Simulation summary

When the aqueous conversion of [Ce(HSO4)(H2O)7]²⁺ (square antiprismatic, doublet, ligand bound by 1 sulfuryl O, protonated at sulfuryl O) to [Ce(HSO4)(H2O)7]²⁺ (capped square antiprismatic, doublet, ligand bound by 2 sulfuryl O, protonated at sulfuryl O) (ligand, in any protonation state: sulfate) is calculated with ωB97M-V/SMD//B3LYP-D4 with no outer waters (remark: not checked against measurements), the standard Gibbs free energy change at 25 °C is 3.3 kJ mol⁻¹.